Compound  Symmetry  Method  Remark  Mixing enthalpy with respect to P-4m2 Ba2Zn4AlSn3 and P-4m2 Sr2Zn4AlSn3 [meV per atom]
BaSrZn4AlSn3  I212121  r²SCAN+SOC  doubtful: it includes the strain energy of another functional's geometry  3.659